First-principles data

* Br1 Cl1 Hg3 Sb2 (P1): rVV10 (remark: doubtful: the cell and its end members may not have kept one structure) mixing energy relative to Hg3Sb2Br2 and Hg3Sb2Cl2 in the P-1 structure -1.370 meV/atom